Simulation summary

Calculations on ordered Bi2P2Te0.5S2.5 in P2/m, No. 10 with SevenNet-l3i5 (machine-learned potential) (remark: doubtful: it relaxed to a cell whose proportions differ from the given one's by over 8%) yield an E_form of 0.05 eV/atom.

Calculations on a sheet of In5GaTe3Se3 in Cm (2 layers) with r2SCAN+D3(BJ) (remark: doubtful) yield a VBM depth below vacuum of 5.49 eV.

Calculations on the Va(Se)^0 defect (site 1 of 3) in ordered GaSe0.75S0.25 in Imm2, No. 44 (32-atom supercell, referenced to the pure elements) with optB88-vdW (remark: doubtful: it includes the strain energy of another functional's geometry) yield an energy of formation of 2.65 eV.

Calculations on the (100) surface of OsS2 in Pnnm (9.0 Å film) with PET-MAD-S 1.6 (machine-learned potential) yield a surface energy σ of 2.08 J/m².

In the lab, the (001) surface of KI (Fm-3m) shows a surface energy of 0.139 J/m² ((001) face, extrapolated to 0 K, cleavage or contact angle). Calculations on the (001) surface of KI in Fm-3m (14.0 Å film) with SevenNet-0 (machine-learned potential) yield a surface energy σ of 0.07 J/m².

With r2SCAN+D4, we obtain for a 2D sheet of ordered In0.75Ga0.25Se in Pm, No. 6 (number of layers: 2) (remark: doubtful) a VBM depth below vacuum of 5.97 eV.

Calculations on ordered Sn0.5Si0.5O2 in P-42_1m, No. 113 with HSE06 hybrid DFT yield a calculated largest E_g near the Fermi energy of 3.519 eV and a calculated HOMO-LUMO gap of 3.519 eV.

Calculations on ordered In0.4Ga0.4Al0.2As0.6P0.4 in Cm, No. 8 with r2SCAN meta-GGA (remark: doubtful: it includes the strain energy of another functional's geometry) yield an E_form of -0.46 eV/atom.

With r2SCAN+D3(BJ)-ATM, we obtain for a (11-20) slab of Ca2 Cl1 N1 in R-3m, No. 166 (7.2 Å thin film) a surface energy σ of 1.17 J/m².

With MACE-MPA-0 (machine-learned potential), we obtain for Cu1 O2 Zn1 in P3m1, No. 156 an elastic modulus C44 of 20.51 GPa.

Calculations on Al substituting for Sn in SnSi6C in P1 (1 in 4) with GGA-PBE (remark: doubtful: it includes the strain energy of another functional's geometry) yield an energy of substitution of -0.43 eV.

Calculations on a (111) slab of Ni3 Si1 in Pm-3m, No. 221 (4.0 Å thin film) with DFT-LDA (remark: doubtful: it includes the strain energy of another functional's geometry) yield a surface energy σ of 2.36 J/m².

Calculations on the Va(Al)^0 defect (site 1 of 3) in ordered Ga0.5Al0.5Sb in Pm, No. 6 (24-atom supercell, referenced to the pure elements) with PET-MAD-S 1.6 (machine-learned potential) yield an energy of formation of 2.66 eV.

With GGA-PBEsol, we obtain for the As(Ge) defect (next to 1 Ge and 3 Sn) in ordered Sn0.25Ge0.75 in R3m, No. 160 (substituted fraction x = 1/21) (remark: doubtful) a density of states within about 0.4 eV of the Fermi energy of 0.142 states/eV per atom.

Calculations on the Ti(Sc) defect in NiAs-type ScTe (1-in-18 doping, with +1% equibiaxial strain parallel to (0001)) with GGA-PBEsol yield an energy of substitution of 1.30 eV.

Calculations on TiVSi4 in P2/c with GGA-PBE yield a minimum interatomic distance of 2.465 Å.